First-principles data

r2SCAN predicts that cubic TiS2 has a net magnetic moment of 0.0 μB/atom.